Computed values

Calculations on Sr₂InSi₂ [Cmmm, No. 65] with r2SCAN meta-GGA yield an average Bader volume per Sr atom of 20.4 Å³, an average Bader volume per In atom of 40.6 Å³ and an average Bader volume per Si atom of 27.6 Å³.
With r2SCAN meta-GGA, we obtain for SrReO₂N [Pmma, No. 51] a real part of the dielectric constant at a wavelength of 633 nm of 3.2 and an absorptive part ε2 of the complex permittivity for 633 nm light of 11.
Calculations on Na₅H₇S₄O₁₈ [P1̄, No. 2] with r2SCAN meta-GGA yield an electron band mass of 0.54 m₀.
Calculations on Ni5Sb [Cmme] with r2SCAN meta-GGA yield an avg. Bader charge (Ni) of -0.06 e and an avg. Bader charge (Sb) of 0.31 e.